Calculated properties

Compound, System, Theory, Remark, Result
H-substituted Mo(100) (one host atom replaced in the top layer), "H at the vacancy edge, cost of creating the vacancy included", rev-vdW-DF2, "this method missed its lab check on pure metals; metastable, as the impurity lies lower away from the site", "substitution energy (H taken from gaseous ½ H2, Mo returned to solid Mo) -0.09 eV; segregation energy (from the like site 4.6 Å deep, negative if this site is favored) -3.00 eV"
Si3N4/Al0.25Ga0.75N (polar faces), Si atom (bonded to 3 N at 1.79 to 1.86 Å and 1 Ga at 2.47 Å; 1.6 Å from the defect's centre; 0.8 Å into the amorphous Si3N4 from the interface at the N face (000-1) of Al0.25Ga0.75N) at an N vacancy (charge -1; 0.8 Å into the Al0.25Ga0.75N from the interface at the N face (000-1) of Al0.25Ga0.75N) in a stack, HSE06 ΔSCF, atoms' shifts narrowly missed their lab check; one small model of the interface; the frozen core made Si's shifts 12% too large in test molecules, core-level Si 2p binding-energy shift (relative to the same atom without the defect) -1.07 eV
α-cristobalite SiO2(101) with a single-silanol density of 4.9 nm⁻², "band of the bend of CH bonded to two C and Hf (mixed with the C-C stretch of CH bonded to two C and Hf; the 3rd highest in wavenumber of 5 such; 2 modes per cell) at the reacting site before the step O-Hf(C5H5)(OH)2* + H2O → O-Hf(OH)3* + CpH (earlier: HfCp(NMe2)3 binds at O-H and loses NMe2 as HNMe2, then H2O replaces the grafted group's NMe2 with OH, releasing HNMe2 (twice)), cell covering 1.6 square nanometres", rev-vdW-DF2, such values missed their lab check in r2SCAN+rVV10, harmonic wavenumber (intensity-weighted mean) 1005 cm-1
bare CuO(111), "reaction CuCl2(NH3)* + NH3(g) → CuCl2(NH3)2* at a top Cu atom (originally bonded to 3 O), 1.39 nm² cell", rev-vdW-DF2//r2SCAN+rVV10, "not checked against measurements; a state may be metastable; an electron also moves, which the equation doesn't show; another spin state is close in energy; its electronic state is in doubt; r2SCAN+rVV10 distorts this crystal's cell", reaction energy of the ligand's uptake -0.75 eV
interstitial N2 in low-density a-InGaZnO4 (5.53 g/cm³), mean over sites beside voids, DD-PBE0 + transition-state theory with r2SCAN prefactors, a learned potential made the glass; not checked against measurements; a lower hop is often missed; one hop doesn't show how mobile it is, "log10 of the lowest-barrier hop's rate per second (charge 0, N2 moves to another place, at 100 °C) -13.9; log10 of the lowest-barrier hop's rate per second (charge 0, N2 moves to another place, at 250 °C) -6.7; log10 of the lowest-barrier hop's rate per second (charge 0, N2 moves to another place, at 400 °C) -2.8"
amorphous gallium zinc oxide with an atomic Ga:Zn ratio of 1:1, "Ga atom (neighbours O at 1.80, 1.81, 1.87 and 1.94 Å; nearest metal Zn at 3.11 Å; 3.86 Å from the defect) at an O vacancy holding one H (charge 0; as H on metal; the missing O was bonded to 2 Ga and 2 Zn; nearest metals Ga at 1.7 Å, Ga at 1.9 Å, Zn at 2.2 Å, Zn at 2.4 Å and Zn at 3.5 Å)", HSE06 on r2SCAN geometries, a learned potential made the glass; this form is never the stable one in HSE06, net s spin on the atom (in its PAW sphere) 0.003 electrons; net p spin on the atom (in its PAW sphere) 0.004 electrons; net d spin on the atom (in its PAW sphere) 0.001 electrons
amorphous Ga-Zn oxide (Ga:Zn = 2:1), "O atom (bonded to 2 Ga and 1 Zn; 2.73 Å from the defect) at interstitial H (charge +1; as a hydroxyl; nearest metals Zn at 2.3 Å, Ga at 2.4 Å, Zn at 2.8 Å, Ga at 3.0 Å and Ga at 3.1 Å)", HSE06 on r2SCAN geometries, such values missed their lab check; a learned potential made the glass, quadrupole coupling C_Q of ¹⁷O 6.18 MHz
4H-silicon carbide, "boron–fluorine defect pair (B_C–F_i), 4H polytype, charge -1, spin 1/2, on the quasi-cubic site of C, about Cs symmetry, nucleus: Si with 3 C at 1.87 to 1.90 Å and 1 B at 1.91 Å, 1.91 Å from the atom with the most spin", r2SCAN on HSE06 geometries, this charge is never the stable one; the isotropic part lacks core polarization, isotropic ²⁹Si hyperfine coupling a -13.1 MHz; axial ²⁹Si hyperfine coupling b (A∥ = a + 2b) -7.45 MHz
amorphous indium zinc oxide with an atomic In:Zn ratio of 1:2, "Zn atom (bonded to 4 O; 3.58 Å from the defect) at an O vacancy holding two H (charge +2; as one H on metal and a hydroxyl; the missing O was bonded to 2 In and 2 Zn; nearest metals Zn at 1.9 Å, In at 2.4 Å, Zn at 2.7 Å, In at 2.7 Å and Zn at 3.1 Å)", DFT (r2SCAN), such values missed their lab check; a learned potential made the glass, quadrupole coupling C_Q of ⁶⁷Zn 25.3 MHz; field-gradient asymmetry η 0.69
HF2⁻-induced Si–Si cleavage of Si(SiH3)(OH)2-SiH3 in water (cluster model for Si), "1 further explicit water, etchant at 1 mol/L, associative path", ωB97M-V/SMD//B3LYP-D4, "this method missed its lab check; with so few waters the separated reactants lie too high, so the etchant seems too reactive", "Gibbs energy of the reactant complex relative to the separated reactants (25 °C) 6.9 kJ/mol; Gibbs energy of the first intermediate relative to the separated reactants (adduct, 25 °C) 22.3 kJ/mol; Gibbs energy of the second transition state relative to the separated reactants (Si-Si breaks, 25 °C) 51.7 kJ/mol; Gibbs energy of the second intermediate relative to the separated reactants (with the bond broken and a new group on the center, 25 °C) 30.2 kJ/mol; Gibbs energy of the third transition state relative to the separated reactants (2 H transfers, 25 °C) 32.8 kJ/mol; Gibbs energy of the product complex relative to the separated reactants (25 °C) -107.2 kJ/mol"
aqueous cleavage of the Si-Si bond of SiH(OSiH3)(SiH3)-SiH3 (a cluster model of silicon's native oxide) by acid hydrolysis with H3O⁺, "with 3 extra water molecules treated explicitly, 1 mol L⁻¹ etchant, direct pathway involving no adduct", r2SCAN-D4/SMD//B3LYP-D4, "this method missed its lab check; the change with temperature is unreliable; probably too high, as the hydronium must stay beside the bond", "log10 of the Eyring rate per bond in s⁻¹ (80 °C, 1 mol/L of etchant) -12.0; log10 of the Eyring rate per bond in s⁻¹ (160 °C, 1 mol/L of etchant) -9.3"
single Zn adatom on diamond(111) passivated by one H per top-layer C atom, -, transition-state theory on PBEsol, "the same calculation in r2SCAN+rVV10 missed its lab check on barriers; a barrier under about 0.01 eV isn't resolved; the prefactor is assumed, and may be tenfold off; only a scale, as the barrier is under 3 kT", rate per path of hopping in the easiest direction (25 °C) 5.7e+12 s⁻¹; rate per path of hopping in the easiest direction (100 °C) 7.3e+12 s⁻¹; rate per path of hopping in the easiest direction (250 °C) 1e+13 s⁻¹; rate per path of hopping in the easiest direction (400 °C) 1.4e+13 s⁻¹